Q: What does r²SCAN+rVV10 give for the etch step (*GeH)(*Si)2Si(OH) + HF(g) → (*GeH)(*Si)SiF(OH) + *SiH (HF breaking the Si-Si back bond) on Si0.5Ge0.5(100), with OH on each dimer's Si and H on its Ge, on alternate sides of the row (at a site where one Si atom starts bonded to O at 1.66, Si at 2.35, Si at 2.37, Ge at 2.47 Å, 1.22 nm² cell) (remark: one random arrangement of the alloy)?
A: The length of the Si–F bond formed in the reaction, in the product geometry is 1.60 Å and the length of the Si–H bond formed in the reaction, in the product geometry is 1.49 Å.

Task: estimate the DFT-r2SCAN result for an O atom (bonded to 2 In, 1 Ga and 1 Zn; 2.89 Å from the defect) at an O vacancy holding one H (charge -1; as H on metal; the missing O was bonded to 3 In and 1 Zn; nearest metals In at 1.8 Å, In at 2.1 Å, Zn at 2.2 Å, In at 2.3 Å and Ga at 3.2 Å) in amorphous phase of In-Ga-Zn-O with 2:1:1 cation stoichiometry (remark: such values missed their lab check; a learned potential made the glass; it may ionize in a larger cell; metals trap two of the electrons, and in HSE06 such forms are almost never as stable as charge +1).
Answer: ¹⁷O C_Q 2.95 MHz and EFG asymmetry parameter η 0.88

Q: What does LC-ωPBE-D3(BJ)/SMD//B3LYP-D4 with no outer waters give for the formation of [Zn(C$_{6}$H$_{5}$N$_{3}$)$_{2}$(H$_{2}$O)$_{4}$]²⁺ from [Zn(C$_{6}$H$_{5}$N$_{3}$)(H$_{2}$O)$_{5}$]²⁺ and C$_{6}$H$_{5}$N$_{3}$ in aqueous solution with release of H$_{2}$O (ligand, in any protonation state: benzotriazole) (remark: the same calculation in ωB97M-V/SMD missed its lab check; the method's mean absolute error on like measurements is 10.4 log units)?
A: The lg K for complex formation at 25 °C is 2.2.

Q: What does HSE06 on r²SCAN geometries give for an excess W atom in non-crystalline Si$_{4}$O$_{5}$N$_{2}$ (E$_{F}$ at midgap) (remark: not checked against measurements; a learned potential made the glass; no lower charge was tried)?
A: The most stable charge state is 0.00 e.